Simulation summary

rock-salt MgSe in Fm-3m, -1% biaxial strain in the (001) plane; DFT-PBEsol; E_strain: 2.349 meV/atom; mean in-plane normal stress in the tension-positive convention: -1.517 GPa
aluminum monophosphide in P4_2/mnm, +1% biaxial strain in the (100) plane; DFT-r2SCAN; E_strain: 1.812 meV/atom; mean in-plane normal stress in the tension-positive convention: 1.384 GPa
Ga2AlAs3 in I-4m2, +2% biaxial strain in the (001) plane, other dimensions held; PBEsol+D3(BJ); E_strain: 9.093 meV/atom; mean in-plane normal stress in the tension-positive convention: 3.146 GPa
Ti2CuAl3 in R-3m, +0.75% biaxial strain in the (11-20) plane; EAM (force field) (remark: doubtful: it relaxed to a cell whose proportions differ from the given one's by over 8%); E_strain: 0.469 meV/atom; mean in-plane normal stress in the tension-positive convention: 0.621 GPa
calcium dioxide in C2/c, +1% uniaxial strain along [010]; DFT-r2SCAN; E_strain: 0.513 meV/atom; uniaxial stress σ (positive in tension): 1.336 GPa
InGeSbSe4 in R3m, +2.25% shear strain between [11-20] and [0001]; optB88-vdW; E_strain: 0.734 meV/atom; shear stress: 0.395 GPa
KAgO2 in C2/c, +0.5% biaxial strain in the (001) plane; AM05; E_strain: 0.148 meV/atom; mean in-plane normal stress in the tension-positive convention: 0.237 GPa
HfSiO4 in I41/amd, +1% biaxial strain in the (100) plane; WC; E_strain: 3.655 meV/atom; mean in-plane normal stress in the tension-positive convention: 5.318 GPa
MgBe5S2Te4 in P3m1, +1.5% uniaxial strain along [0001]; CHGNet 0.3.0+D3(BJ) (machine-learned potential); E_strain: 1.343 meV/atom; uniaxial stress σ (positive in tension): 1.392 GPa
Li2TlAlSe4 in I-4, -3% biaxial strain in the (001) plane, other dimensions held; vdW-DF-C09; E_strain: 10.73 meV/atom; mean in-plane normal stress in the tension-positive convention: -2.459 GPa
ordered MgS0.25Te0.75 in Cm, +2% biaxial strain in the (001) plane; DFT (LDA); E_strain: 3.473 meV/atom; mean in-plane normal stress in the tension-positive convention: 0.919 GPa
Ni5Al3 in Cmmm, +1% biaxial strain in the (100) plane; EAM (force field); E_strain: 0.566 meV/atom; mean in-plane normal stress in the tension-positive convention: 0.717 GPa
B4P3N in Imm2, +2% biaxial strain in the (010) plane; GFN1-xTB (tight binding); E_strain: 21.48 meV/atom; mean in-plane normal stress in the tension-positive convention: 11.64 GPa
ordered Cd0.5Zn0.5S0.5Se0.5 in Pmm2, +2.4% biaxial strain in the (001) plane; Stillinger-Weber (force field); E_strain: 9.098 meV/atom; mean in-plane normal stress in the tension-positive convention: 2.509 GPa
CsKPdGe2 in P-6m2, -1% biaxial strain in the (10-10) plane; SOGGA; E_strain: 2.389 meV/atom; mean in-plane normal stress in the tension-positive convention: -0.918 GPa
ordered TlCd0.5Zn0.5F3 in P4/mmm, -1.2% biaxial strain in the (001) plane; DFT-PBEsol; E_strain: 1.907 meV/atom; mean in-plane normal stress in the tension-positive convention: -1.675 GPa
YGaAl3N5 in Imm2, +1% biaxial strain in the (100) plane; SevenNet-l3i5 (machine-learned potential); E_strain: 2.671 meV/atom; mean in-plane normal stress in the tension-positive convention: 3.477 GPa
Rb3WO3F3 in R3, +3% shear strain between [1-100] and [11-20]; DFT-PBEsol; E_strain: 0.672 meV/atom; shear stress: 0.381 GPa
Ti2Rh in I4/mmm, -3.6% biaxial strain in the (001) plane; PET-OMAD-S (machine-learned potential); E_strain: 25.84 meV/atom; mean in-plane normal stress in the tension-positive convention: -7.279 GPa
ordered GaTe0.25S0.75 in P3m1, -2.25% biaxial strain in the (0001) plane; r2SCAN+D3(BJ); E_strain: 10.34 meV/atom; mean in-plane normal stress in the tension-positive convention: -3.242 GPa
cubic indium monophosphide in F-43m, +1.2% shear strain between [110] and [001]; GFN1-xTB (tight binding); E_strain: 0.382 meV/atom; shear stress: 0.394 GPa
full-Heusler Ba2AuSb, +4.5% biaxial strain in the (001) plane; PET-OMat-S+D3(BJ) (machine-learned potential); E_strain: 29.64 meV/atom; mean in-plane normal stress in the tension-positive convention: 2.958 GPa
ordered Hg0.25Zn0.75S0.25Te0.75 in P3m1, +0.8% biaxial strain in the (10-10) plane; Stillinger-Weber (force field); E_strain: 0.953 meV/atom; mean in-plane normal stress in the tension-positive convention: 0.701 GPa
ZnGa2STe2Se in P1, +0.8% biaxial strain in the (100) plane; PET-MAD-S 1.6 (machine-learned potential); E_strain: 0.799 meV/atom; mean in-plane normal stress in the tension-positive convention: 0.591 GPa